Simulation summary

[PBE+D3(BJ)] KAlF₄ (potassium aluminium tetrafluoride) (space group No. 119), (100) surface plane, 11.0 Å thick film: surface energy per unit area = 0.35 J/m2
[DFT-PBEsol] (010) AlIn₄P₃Sb₂ surface (space group No. 8), 8.5 Å thick film: calculated Eg^dir = 1.068 eV
[PBE+D3(BJ)] 3R-NbS2 (space group R3m): cell parameter a = 3.300 angstrom, length of lattice vector c = 17.64 angstrom, ρ = 4.702 g cm⁻³, mean NN distance = 2.464 angstrom, mean layer spacing = 5.880 angstrom [measured: a = 3.33, c = 17.91 Å (rhombohedral), density 4.4 g/cm³ (rhombohedral, 298 K)]
[DFT (LDA)] HfS₄Zr (space group No. 164), Al_Zr center, substituted fraction x = 1/4: substitution energy E_sub = 3.02 eV